Computed values

ScPd2In4 intermetallic (space group #123), element: Pd, at: M / r2SCAN, harmonic / one-dimensional root-mean-square displacement of palladium at 0 K from r2SCAN 0.0437 Å / one-dimensional root-mean-square displacement of palladium at 298 K from r2SCAN 0.112 Å